rhombohedral Bi2Se3 (R-3m) by r2SCAN+D3(BJ) => unit-cell edge length a 4.142 angstrom, unit cell dimension c 29.27 angstrom [experiment: a = 4.138, c = 28.64 Å (tetradymite type, hexagonal axes)]
CdHg2ZnTe4 (R3m) by r2SCAN meta-GGA => unit-cell edge length a 4.566 angstrom, unit cell dimension c 44.80 angstrom
NbFeIrAl (F-43m) by DFT (PBEsol) => unit-cell edge length a 6.064 angstrom
Mg2Cd3S4Se (R3m), manganese on the cadmium site (MnCd) (site 3 of 3), 16.7% Mn substitution by HSE06 hybrid DFT => unit-cell edge length a 4.122 angstrom, unit cell dimension c 50.46 angstrom, average distance from the dopant site to its 4 nearest neighbors 2.478 angstrom, volume change per atom -1.122 %
La4Pd2Sn5 (C2/m), yttrium on the lanthanum site (YLa) (15-fold site), 1 out of 12 by r2SCAN meta-GGA => unit-cell edge length a 14.74 angstrom, length of lattice vector b 4.672 angstrom, unit cell dimension c 11.28 angstrom, average distance from the dopant site to its 15 nearest neighbors 3.577 angstrom, volume change per atom -0.775 %
In6AlP5Sb2 (P1) by r2SCAN meta-GGA => unit-cell edge length a 4.254 angstrom, length of lattice vector b 7.356 angstrom, unit cell dimension c 12.78 angstrom
Pd6CoAl2 (Fmmm) by r2SCAN meta-GGA (remark: doubtful: the run may have ended in a false, metastable or unconverged electronic or spin state) => unit-cell edge length a 4.053 angstrom, length of lattice vector b 10.35 angstrom, unit cell dimension c 12.20 angstrom
Ag8Sn (I4/mmm) by r2SCAN meta-GGA => unit-cell edge length a 8.891 angstrom, unit cell dimension c 4.088 angstrom, mass per unit volume 10.09 g/cm³, avg. NN distance rNN 2.892 angstrom, smallest interatomic separation 2.873 angstrom